Simulation summary

At the TM level, SrCa2Au [Pnma] shows an average DOS within approximately ±0.4 eV of the Fermi level of 0.943 states/eV per atom.
According to DFT-LDA, an isolated sheet of YGaI [P-3m1] (2L) has an E_vac − E_F of 4.39 eV.
At the SevenNet-0 (machine-learned potential) level, AgCu2GaS4 [Pmn21] shows a wavenumber of the lowest-lying optical phonon at the Brillouin zone centre (negative if imaginary) of 40.65 cm-1.
According to HSE, a neutral Ge-on-Si antisite in SnSiGe2 [P-4m2] (32-atom cell, from the pure elements) (remark: doubtful: it includes the strain energy of another functional's geometry) has a formation energy E_f of -0.11 eV.
According to r²SCAN, Ga2NbPO8 [P-4] has a cell volume per atom of 18.0 Å^3/atom.
According to HSE, Cl substituting for O in La5B2N4O2 [P-1] (1 in 4) has an average DOS within approximately ±0.4 eV of the Fermi level of 0.197 states/eV per atom.
At the r2SCAN+D3(BJ) level, neutral Se on the Te site (SeTe) (next to 1 Hf and 2 Zr) in HfZrSe3Te [Pm] (24-atom supercell, referenced to the pure elements) shows a formation energy E_f of -0.82 eV.
According to SevenNet-0 (machine-learned potential), PdNi3In6 [P3m1] has a G_VRH of 18.35 GPa, a Young's modulus (Voigt–Reuss–Hill average) of 51.76 GPa, an elastic tensor component C11 of 115.4 GPa, an elastic tensor component C12 of 85.46 GPa, an elastic tensor component C13 of 80.25 GPa and an elastic tensor component C33 of 147.0 GPa.
At the GGA-PBEsol level, NbPd2 (010) [Immm] (t_film = 7.8 Å) shows a surface formation energy of 2.63 J m⁻².
At the r2SCAN+D3(BJ) level, an isolated sheet of HgTeCl [P-1] (2L) shows an effective mass of electrons of 0.26 m_0.
At the r2SCAN+rVV10 level, an isolated sheet of Zr4SnSe10 [C2/m] (1L) (remark: doubtful: it includes the strain energy of another functional's geometry) shows an enthalpy of formation of -1.25 eV/atom.
According to GGA-PBEsol, a neutral Cl vacancy (Vac_Cl) in KVCl6 [F-43m] (32-atom supercell, referenced to the pure elements) has a formation energy E_f of 0.33 eV.
At the r²SCAN level, Pt3Ag2 (10-11) [R-3m] (t_film = 7.2 Å) shows a surface formation energy of 1.67 J m⁻².
At the HSE level, Ga3Al2As4Sb (010) [Cm] (t_film = 8.2 Å) shows a CBM depth below vacuum of 3.87 eV.
At the r²SCAN level, B substituting for C (6-fold site) in Al8C3N4 [R-3m] (16.7% B) shows an average DOS within approximately ±0.4 eV of the Fermi level of 0.103 states/eV per atom.
At the GGA-PBEsol level, Y2PdGa2 (010) [C2/m] (t_film = 6.4 Å) shows an average DOS within approximately ±0.2 eV of the Fermi level of 0.945 states/eV per atom.
According to GGA-PBEsol, a neutral Ta vacancy (next to 4 As and 2 P) in Ta3Nb3AsP5 [P1] (48-atom cell, from the pure elements) has a formation energy E_f of 3.62 eV.
According to GGA-PBEsol, a Co-for-Pt substitution (CoPt) in PtAu2Zn [I-4m2] (1 out of 8) has a lattice constant a of 3.980 Å, a cell parameter along the c axis of 7.838 Å, an average distance from the dopant site to its 12 nearest neighbors of 2.761 Å and a relative change in volume per atom of -0.748 %.
At the r2SCAN+rVV10 level, a neutral Al vacancy (VAl) (site 2 of 2) in In2GaAl3Sb6 [Pmm2] (48-atom supercell, referenced to the pure elements) (remark: doubtful) shows a formation energy E_f of 2.62 eV.
At the HSE level, a neutral In vacancy (VIn) in a sheet of InSiS3 (cell size N_atoms = 30) shows a calculated widest band gap in the vicinity of the Fermi level of 1.364 eV and a calculated electronic gap between occupied and empty levels of 0.000 eV.
At the r²SCAN level, CoAg2Cu3 [P-3m1] shows a wavenumber of the lowest-lying optical phonon at the Brillouin zone centre (negative if imaginary) of 43.55 cm-1.
According to r2SCAN+SOC, Pd8ZnIn2 (110) [C2/m] (t_film = 11.7 Å) has an average DOS within approximately ±0.2 eV of the Fermi level of 0.398 states/eV per atom.
At the MACE-MPA-0 (machine-learned potential) level, Pd4Ni4Sn3Ge [Cm] shows a bulk modulus B of 119 GPa.
According to r²SCAN, Cd2Zn3SeSTe3 [Cm] has an enthalpy of formation of -0.62 eV/atom.
According to HSE, CoCuSn2 [P-6m2] has an average DOS within approximately ±0.2 eV of the Fermi level of 0.434 states/eV per atom.
According to GGA-PBEsol, Rb2Cd2SSe2 [C2/m] has a bulk modulus B of 23 GPa.
At the rev-vdW-DF2 level, 1T-hafnium ditelluride [P-3m1] (remark: doubtful) shows an average DOS within approximately ±0.4 eV of the Fermi level of 0.269 states/eV per atom.
According to optB88-vdW, WTi2SiC4 [Pm] (remark: doubtful: it includes the strain energy of another functional's geometry) has an enthalpy of formation of -0.06 eV/atom.
According to sX-LDA, RbNaS (100) [P4/nmm] (t_film = 7.0 Å) has a calculated energy gap of 2.07 eV.
According to HSE, a neutral Pt vacancy (VPt) in La3Pt2NiIn3 [P31m] (27-atom supercell, referenced to the pure elements) (remark: doubtful: it includes the strain energy of another functional's geometry) has a formation energy E_f of 2.50 eV.
According to PET-OMAD-S (machine-learned potential), a neutral La vacancy (VLa) in La2ZnGe [Fm-3m] (32-atom supercell, referenced to the pure elements) has a formation energy E_f of 1.52 eV.
At the HSE level, a slab cut parallel to the (001) plane of NiSi (nickel monosilicide) (~8 Å thick) shows an E_vac − E_F of 4.34 eV.